First-principles data

When Li<sub>5</sub>PS (P4/mmm, no. 123) (+1.6% uniaxial strain parallel to [001]) is calculated with DSH, the calculated lowest direct band-gap energy E<sub>dir</sub> is 3.430 eV.

We ran r2SCAN on CaNi<sub>3</sub>ZnAl (P2/m, no. 10) (-0.5% uniaxial strain parallel to [100]) and found that its cell parameter a is 4.932 Å, its b-axis lattice constant is 3.958 Å, its cell length c is 5.109 Å, its mass density is 5.804 g/cm^3, its average nearest-neighbor distance is 2.523 Å and its shortest bond length from Zn to its first coordination sphere is 2.536 Å.